Computed values

Within DD-PBE0 on HSE06 geometries, an Al–Ca defect pair (AlGa–CaGa) in β-gallium oxide (charge +1, spin 1, on the Ga site with 6 O at a mean 2.00 Å and the Ga site with 6 O at a mean 2.00 Å, about C1 symmetry, nucleus: Ga with 6 O at 1.93 to 2.07 Å, 2.07 Å from the atom with the most spin) is found to have a CQ(⁶⁹Ga) of 16.0 MHz and a ∫(ρ↑ − ρ↓) dV over the atom's Voronoi cell of -0.005 electrons.

Within r2SCAN+rVV10//rev-vdW-DF2, the reaction NH3* + Cl* → NH2* + HCl* on Si/Ti-terminated Ti5Si3(0001) (remark: the same calculation in rev-vdW-DF2 missed its lab check; run without spin, with rev-vdW-DF2's change with spin added; the program warned about an electronic state) is found to have an activation energy relative to the separately adsorbed reactants of 2.52 eV.

Within HSE06 hybrid DFT, C on B's site next to N on B's site in h-BN [P63/mmc] (at the measured lattice, charge 0, spin 1/2, about C1 symmetry, nucleus: N with 1 N at 1.40 Å and 2 B at 1.43 to 1.47 Å, 1.4 Å from the atom with the most spin) is found to have a smallest-magnitude principal value of the ¹⁴N hyperfine tensor of 1.67 MHz, a principal component of A(¹⁴N) with the second-largest magnitude of -5.67 MHz, a largest-magnitude principal component of the nitrogen-14 hyperfine interaction of -6.59 MHz and a core polarisation term of the ¹⁴N isotropic HFCC of -1.63 MHz.

an O vacancy in amorphous InGaZnO4 of low density (5.24 g/cm³) (168-atom sample no. 3) was studied in HISS + transition-state theory with r2SCAN prefactors (remark: a learned potential made the glass; not checked against measurements; corrected for the glass's own relaxation), where its effective activation energy of defect diffusion, charge state +2, 100 to 400 °C equals 1.77 eV and its Arrhenius pre-exponential of the diffusivity as log10(D0 in cm²/s), q = +2, T = 100–400 °C equals -0.1.